At the PET-OMAD-S (machine-learned potential) level, Cu4Zn4AsP3 (P-43m, cubic) (+3% (001) biaxial strain) shows an energy relative to the unstrained cell of 5.235 meV/atom and a mean in-plane stress, positive in tension of 2.006 GPa.
According to DFT (LDA), Na2Pt (P63/mmc, hexagonal) (+0.5% (10-10) biaxial strain) has an energy relative to the unstrained cell of 0.183 meV/atom and a mean in-plane stress, positive in tension of 0.318 GPa.
At the PET-OMat-S (machine-learned potential) level, RuIr (P-6m2, hexagonal) (-1% (0001) biaxial strain) shows an energy relative to the unstrained cell of 5.604 meV/atom and a mean in-plane stress, positive in tension of -6.332 GPa.
According to PET-OMAD-S (machine-learned potential), TiNbN2 (C2/m, monoclinic) (uniaxially strained by -0.8% along [100]) has an energy relative to the unstrained cell of 0.643 meV/atom and a uniaxial stress, positive in tension of -2.555 GPa.
According to PET-OMat-S (machine-learned potential), CrN (I4/mmm, tetragonal) (sheared by +3.6% between the [100] and [001] axes) has an energy relative to the unstrained cell of 3.621 meV/atom and a shear stress of 3.590 GPa.
At the PET-OMat-S (machine-learned potential) level, LaB2C2 (P4/mbm) (+2% biaxial strain in the (001) plane, other dimensions held) shows an energy relative to the unstrained cell of 15.77 meV/atom and a mean in-plane stress, positive in tension of 10.42 GPa.
At the PET-OMat-S (machine-learned potential) level, hercynite (FeAl2O4) (+0.75% (001) biaxial strain) shows an energy relative to the unstrained cell of 0.671 meV/atom and a mean in-plane stress, positive in tension of 1.394 GPa.
According to PET-MAD-S 1.6 (machine-learned potential), ordered Hf0.25Zr0.75O2 (Pmm2, orthorhombic) (uniaxially strained by +1% along [010]) has an energy relative to the unstrained cell of 0.820 meV/atom and a uniaxial stress, positive in tension of 2.422 GPa.
According to PET-OMAD-S (machine-learned potential), ordered TiGe0.25Si1.75 (C2, monoclinic) (uniaxially strained by +1.5% along [001]) has an energy relative to the unstrained cell of 3.237 meV/atom and a uniaxial stress, positive in tension of 4.818 GPa.
At the DFT (PBEsol) level, W3MoO12 (I4mm) (-1.2% biaxial strain in the (001) plane) shows an energy relative to the unstrained cell of 5.864 meV/atom and a mean in-plane stress, positive in tension of -5.322 GPa.
At the PET-OMAD-S+D3(BJ) (machine-learned potential) level, cubic perovskite CsCdF3 (Pm-3m, cubic) (-2.4% (001) biaxial strain) shows an energy relative to the unstrained cell of 9.133 meV/atom and a mean in-plane stress, positive in tension of -3.681 GPa.
At the rev-vdW-DF2 level, WNbSe2Te2 (P3m1, trigonal) (+1.6% (0001) biaxial strain) shows an energy relative to the unstrained cell of 5.726 meV/atom and a mean in-plane stress, positive in tension of 2.464 GPa.
At the MACE-MPA-0 (machine-learned potential) level, Li2MnF6 (P-31c, trigonal) (uniaxially strained by +4.5% along [0001]) shows an energy relative to the unstrained cell of 3.972 meV/atom and a uniaxial stress, positive in tension of 2.443 GPa.
According to DFT (PBEsol), Ca5Ga2As6 (Pbam, orthorhombic) (+1.2% (100) biaxial strain) has an energy relative to the unstrained cell of 2.485 meV/atom and a mean in-plane stress, positive in tension of 1.473 GPa.
At the MACE-MPA-0+D3(BJ) (machine-learned potential) level, CdSnO3 (R32, rhombohedral) (biaxially strained by +3% in the (11-20) plane, cell otherwise fixed) shows an energy relative to the unstrained cell of 21.14 meV/atom and a mean in-plane stress, positive in tension of 8.057 GPa.
At the PET-OMAD-S (machine-learned potential) level, ordered In0.25Ga0.75P (R3m, rhombohedral) (biaxially strained by +3% in the (0001) plane, cell otherwise fixed) shows an energy relative to the unstrained cell of 20.00 meV/atom and a mean in-plane stress, positive in tension of 4.705 GPa.